Simulation summary

When interstitial Co in anatase TiO2 (space group I41/amd) is calculated with r2SCAN with HSE06 band edges (remark: further charges may be stable), the unpaired electron count at charge +4 is 1, the unpaired electron count at charge +3 is 2, the unpaired electron count at charge +2 is 3 and the unpaired electron count at charge +1 is 2.

When a H interstitial defect in As1 B2 P1 (space group #115) is calculated with r2SCAN with HSE06 band edges, the unpaired electron count at charge +1 is 0.00, the unpaired electron count at charge 0 is 1 and the unpaired electron count at charge -1 is 0.00.

We ran r2SCAN+rVV10 with HSE06 band edges on a vacant K site in Ga1 K6 Na3 Sb4 (space group #194) (remark: further charges may be stable) and found that its unpaired electron count at charge 0 is 1 and its unpaired electron count at charge -1 is 0.00.

When interstitial Sc in In2 O9 Sc4 (space group #165) is calculated with r2SCAN with HSE06 band edges (remark: further charges may be stable), the unpaired electron count at charge +3 is 0.00, the unpaired electron count at charge +2 is 1 and the unpaired electron count at charge +1 is 0.00.